Nb3W2 in C2/m was studied in r2SCAN meta-GGA, where its mean distance from Nb to its 8 nearest neighbours equals 2.811 Å. Within HSE06 hybrid DFT, Li₃Ta₂NbCo₃Al₃ in Imm2, orthorhombic is found to have a mean distance from Nb to its 8 nearest neighbours of 2.543 Å. Within r2SCAN meta-GGA, ordered Hf₀.₅Zr₀.₅Ta₀.₂₅Nb₀.₇₅Sn in C2, monoclinic is found to have a mean distance from Nb to its 8 nearest neighbours of 2.901 Å and a mean distance from Ta to its 8 nearest neighbours of 2.900 Å. ordered Ta₁.₅Nb₁.₅S₄ in Pm, monoclinic was studied in r2SCAN meta-GGA, where its mean distance from Nb to its 8 nearest neighbours equals 2.619 Å and its mean distance from Ta to its 8 nearest neighbours equals 2.611 Å. Within r2SCAN meta-GGA, ordered Ta₁.₅Nb₁.₅W₂Mo₂ in Cmmm, orthorhombic is found to have a mean distance from Nb to its 8 nearest neighbours of 2.805 Å. Ta5NbCd4 in Cmmm was studied in r2SCAN meta-GGA, where its mean distance from Nb to its 8 nearest neighbours equals 2.785 Å. ordered Ta₁.₅Nb₀.₅Ru₃ in Amm2, orthorhombic was studied in r2SCAN meta-GGA, where its mean distance from Nb to its 8 nearest neighbours equals 2.687 Å.